DFT results

YAl3O6 [R3], neutral Al vacancy (site 1 of 3), 40-atom cell by PBE → net spin moment of the cell 2.999 μB, largest spin moment on one atom 0.349 μB
GeMnP₂Se₆, neutral Se antisite on the P site in a sheet, 30-atom simulation cell by PBE → net spin moment of the cell 14 μB, largest spin moment on one atom 4.300 μB
Ge₃N₈Sn₃ [R3̄m, No. 166], neutral native N interstitial, 28-atom simulation cell by LDA (remark: doubtful) → net spin moment of the cell 0.151 μB, largest spin moment on one atom 0.075 μB
AlInN₂ [P3m1, No. 156], neutral missing In atom, 36-atom simulation cell by WC → net spin moment of the cell 3 μB, largest spin moment on one atom 0.590 μB
enargite-type Cu₃PS₄, neutral interstitial H atom, 32-atom simulation cell by PBE+D3(BJ) (remark: doubtful) → net spin moment of the cell 0.406 μB, largest spin moment on one atom 0.064 μB
GeHf₂O₈Si [I4̄, No. 82], Ta on the Hf site (site 2 of 2), 1 of 4 replaced by mBJ → net spin moment of the cell 1 μB, largest spin moment on one atom 0.844 μB
Se₂Zr [P2₁/c, No. 14], Nb on the Zr site, doped with 25% niobium by LDA (remark: doubtful) → net spin moment of the cell 0.285 μB, largest spin moment on one atom 0.170 μB
Ge₂HfN₄ [Cc, No. 9], C on the N site (site 4 of 4), 1 of 16 replaced by PBEsol → net spin moment of the cell 1 μB, largest spin moment on one atom 0.317 μB
HfO₄Ti [Pmc2₁, No. 26], neutral native Hf interstitial, 24-atom simulation cell by PBEsol → net spin moment of the cell 0.000 μB, largest spin moment on one atom 0.091 μB
MoO₁₂W₃ [Cm, No. 8], N on the O site (site 6 of 7), doped with 8.33% nitrogen by HSE06 → net spin moment of the cell 1 μB, largest spin moment on one atom 0.579 μB
Al3PAsSb [P3m1], neutral Sb vacancy, 24-atom cell by PBEsol (remark: doubtful) → net spin moment of the cell 0.999 μB
Ge₃N₈Si₃ [C2, No. 5], Bi on the Si site (site 2 of 2), 1 of 6 replaced by r2SCAN → net spin moment of the cell 0.999 μB, largest spin moment on one atom 0.195 μB
Li₂Mg₂O₅Sr₂ [P3̄m1, No. 164], neutral missing Sr atom, 33-atom simulation cell by WC → net spin moment of the cell 1.998 μB, largest spin moment on one atom 0.229 μB
delafossite AgCrO2 [R-3m], Pb substituting for Ag, 1 in 7 by LDA+U (remark: not the ground state; doubtful: the moment doesn't fit the electron count, so bands are partly filled on this k-mesh) → net spin moment of the cell 20.36 μB, largest spin moment on one atom 2.905 μB
Ge₁₅Si [P3m1, No. 156], neutral missing Ge atom (site 2 of 15), 48-atom simulation cell by HSE06 (remark: doubtful: the moment doesn't fit the electron count, so bands are partly filled on this k-mesh) → net spin moment of the cell 1 μB, largest spin moment on one atom 0.145 μB
1T-HfS₂, Lu on the Hf site, biaxial ε∥ = +3% on (0001), doping level 1/9 by HSE06 (remark: doubtful) → net spin moment of the cell 1 μB
S₇Se₂ [P1, No. 1], As on the Se site (site 2 of 2), doped with 25% arsenic by rSCAN → net spin moment of the cell 1 μB, largest spin moment on one atom 0.268 μB
AlFe₂Mn [I4/mmm, No. 139], Cu on the Mn site, 1 of 8 replaced by PBEsol (remark: doubtful: the moment doesn't fit the electron count, so bands are partly filled on this k-mesh) → net spin moment of the cell 2.889 μB, largest spin moment on one atom 2.212 μB
Mn₂SeTe [Cm, No. 8], neutral missing Te atom, 32-atom simulation cell by HSE03 → net spin moment of the cell 0.000 μB, largest spin moment on one atom 4.448 μB
Br₂H₈N₄Zn [C2/m, No. 12], Si on the N site, 1 of 8 replaced by BLYP → net spin moment of the cell 1 μB, largest spin moment on one atom 0.211 μB
NbO₅Ta [P2₁/m, No. 11], N on the O site (next to 1 Nb and 1 Ta), 1 of 20 replaced by PBE → net spin moment of the cell 1 μB, largest spin moment on one atom 0.518 μB
α-Al₂O₃, neutral missing Al atom, 40-atom simulation cell by PBE → net spin moment of the cell 3 μB, largest spin moment on one atom 0.372 μB
As₃Ga₃In₂Sb₂ [P1, No. 1], Ge on the Sb site (next to 1 Ga and 3 In), 1 of 6 replaced by PBEsol (remark: doubtful) → net spin moment of the cell 0.314 μB, largest spin moment on one atom 0.035 μB
ZrSnS4 [P3m1], Sb substituting for S (site 3 of 4), 2.78% Sb by LDA (remark: doubtful: the moment doesn't fit the electron count, so bands are partly filled on this k-mesh) → net spin moment of the cell 0.556 μB, largest spin moment on one atom 0.274 μB